According to r2SCAN, NdIr₃B₂ in P6/mmm, hexagonal has a shear elastic modulus of 105 GPa, a Young modulus of 277 GPa, a negative ratio of transverse to axial strain of 0.32, a theoretical density of 15 g/cc, an inverse volume compressibility of 245 GPa and an elastic anisotropy (universal index) of 2.7.
At the r²SCAN shifted to the HSE06 gap level, LiCuTe in P4/nmm, tetragonal shows a static refractive index n(0) of 2.91, an optical permittivity ε_opt of 8.45, a refractive index at a wavelength of 589 nm of 3.29, a long-wavelength Δn of 0.012, a refractive-index anisotropy at 589 nm of 0.044 and an E_onset (direct absorption, α = 1/μm) of 2.36 eV.
According to r²SCAN shifted to the HSE06 gap, AcSnSbO6 in P-31c has a static refractive index n(0) of 1.85, an optical permittivity ε_opt of 3.41, a refractive index at a wavelength of 589 nm of 1.87, a long-wavelength Δn of 0.023, a refractive-index anisotropy at 589 nm of 0.024 and a V-number of 46.
According to r²SCAN+SOC, C₄H₆O₃ in P2₁/c, monoclinic has a valence-band spin-splitting energy of 0.00 meV, a valence-band linear Rashba/Dresselhaus spin-splitting coefficient of 0.00 eV Å, a conduction-band spin splitting of 0.00 meV and a spin-splitting coefficient α for conduction electrons of 0.00 eV Å.